Within DFT-PBEsol, the (110) surface of TiCo2Al2 (I4mm) (6.0 Å film) is found to have a computed band-gap energy of 0.00 eV.